First-principles data

compound; space group; theory; remark; result
TlGa3Al2Sb6; No. 156; PBEsol; -; "G_VRH 26.29 GPa; polycrystalline Young's modulus (Hill) 66.86 GPa; elastic stiffness constant C11 87.26 GPa; elastic stiffness constant C12 32.88 GPa; elastic stiffness constant C13 23.83 GPa; elastic stiffness constant C33 103.7 GPa"
ScZrSnN; P-6m2; HSE06; doubtful: it includes the strain energy of another functional's geometry; heat of formation -1.31 eV/atom
GaAl2PSb2; No. 156; PBEsol; -; "elastic stiffness constant C44 28.25 GPa; polycrystalline Poisson's ratio ν (Hill average) 0.274; Vickers hardness HV from an empirical formula 4.707 GPa; isotropic aggregate VP 4.865 km/s; isotropic aggregate VS 2.716 km/s; θD from elastic constants 303.6 K"
In2GaBSb2P2; No. 25; r²SCAN-L; -; V/N 24.5 Å³ per atom